Calculated properties

4H-SiC (P63mc), interstitial F next to interstitial O, 4H polytype, charge 0, spin 1/2, about Cs symmetry, nucleus: F with 2 Si at 1.80 to 2.06 Å, part of the defect, 2.09 Å from the atom with the most spin
functional: PBEsol on HSE06 geometries
remark: this charge is never the stable one; in a test radical the isotropic part was over 25% off the all-electron value
isotropic ¹⁹F hyperfine coupling constant: 133 MHz
anisotropic ¹⁹F hyperfine constant b (A∥ = a + 2b): 66.6 MHz